{"formula": "HfSn3S2Se6", "sg": "P3m1, trigonal", "case": "+1.6% biaxial strain in the (0001) plane", "xc": "HSE06@PBE", "computed bandgap [eV]": 1.15}
{"formula": "LiBF4", "sg": "Cmcm", "xc": "HSE", "computed bandgap [eV]": 10.90}